## monoclinic hafnium(IV) oxide [P21/c, no. 14], Si_Hf-Nb_Hf pair, C1-symmetric defect with net charge +1
PBEsol at r2SCAN's lattice results
⟨d(Si–O)⟩ over 3 O neighbors of the defect Si: 1.679 Å

## monoclinic zirconium(IV) oxide, Ti_Zr-Si_Zr pair, C1-symmetric defect with net charge 0
RPBE at r2SCAN's lattice results
remark: the structure may be metastable in r2SCAN
⟨d(Si–O)⟩ over 3 O neighbors of the defect Si: 1.665 Å